Calculated properties

r²SCAN+U and HSE06 predicts that Y2CrVO8 (F222) (remark: signs depend on the cell's orientation) has an e14 component of the piezoelectric stress tensor of -0.58 C/m2, an e25 component of the piezoelectric stress tensor of 0.01 C/m2 and an e36 component of the piezoelectric stress tensor of -0.06 C/m2. DFT-r2SCAN gives zinc-blende beryllium polonide (F-43m) (remark: signs depend on the cell's orientation) an e14 component of the piezoelectric stress tensor of -0.31 C/m2. DFT-r2SCAN predicts that indium metaphosphate (InP3O9) (Cc) (remark: signs depend on the cell's orientation) has an e11 component of the piezoelectric stress tensor of 0.09 C/m2, an e12 component of the piezoelectric stress tensor of 0.13 C/m2, an e13 component of the piezoelectric stress tensor of 0.12 C/m2, an e15 component of the piezoelectric stress tensor of 0.04 C/m2, an e24 component of the piezoelectric stress tensor of -0.17 C/m2 and an e26 component of the piezoelectric stress tensor of -0.05 C/m2. r²SCAN+rVV10 and r²SCAN gives MgCdSeS (P3m1) (remark: signs depend on the cell's orientation) an e15 component of the piezoelectric stress tensor of -0.19 C/m2, an e22 component of the piezoelectric stress tensor of 0.01 C/m2, an e31 component of the piezoelectric stress tensor of -0.21 C/m2 and an e33 component of the piezoelectric stress tensor of 0.48 C/m2. r²SCAN and HSE06 gives Ba5Os3O15Cl (P63cm) (remark: signs depend on the cell's orientation) an e15 component of the piezoelectric stress tensor of -0.19 C/m2, an e31 component of the piezoelectric stress tensor of 0.05 C/m2 and an e33 component of the piezoelectric stress tensor of -0.23 C/m2. r²SCAN+rVV10 and r²SCAN gives cristobalite-like GeSe2 (I-42d) (remark: signs depend on the cell's orientation) an e14 component of the piezoelectric stress tensor of -0.05 C/m2 and an e36 component of the piezoelectric stress tensor of 0.12 C/m2. r²SCAN+rVV10 and r²SCAN gives InS (P-6m2) (remark: signs depend on the cell's orientation) an e22 component of the piezoelectric stress tensor of -0.01 C/m2. r²SCAN and PBEsol+U predicts that copper chromium disulfide (CuCrS2) (R3m) (remark: signs depend on the cell's orientation) has an e15 component of the piezoelectric stress tensor of 0.04 C/m2, an e22 component of the piezoelectric stress tensor of -0.15 C/m2, an e31 component of the piezoelectric stress tensor of -0.01 C/m2 and an e33 component of the piezoelectric stress tensor of -0.33 C/m2. DFT-r2SCAN gives AuSiP (R3m) (remark: signs depend on the cell's orientation) an e15 component of the piezoelectric stress tensor of -0.03 C/m2, an e22 component of the piezoelectric stress tensor of 0.09 C/m2, an e31 component of the piezoelectric stress tensor of -0.05 C/m2 and an e33 component of the piezoelectric stress tensor of 0.17 C/m2. r²SCAN+rVV10 and r²SCAN predicts that Cu3TaTe3S (R3m) (remark: signs depend on the cell's orientation) has an e15 component of the piezoelectric stress tensor of 0.08 C/m2, an e22 component of the piezoelectric stress tensor of 0.04 C/m2, an e31 component of the piezoelectric stress tensor of 0.03 C/m2 and an e33 component of the piezoelectric stress tensor of -0.19 C/m2. r²SCAN and HSE06 gives BaIrTeO6 (P312) (remark: signs depend on the cell's orientation) an e14 component of the piezoelectric stress tensor of -0.05 C/m2 and an e22 component of the piezoelectric stress tensor of -0.14 C/m2. r²SCAN+rVV10 and r²SCAN predicts that Rb2S2 (P-62m) (remark: signs depend on the cell's orientation) has an e11 component of the piezoelectric stress tensor of -0.04 C/m2.